Q: What does DFT-r2SCAN give for Ba$_4$PtAg$_2$ [C2/m]?
A: The formation energy from the elements is -0.44 eV/atom.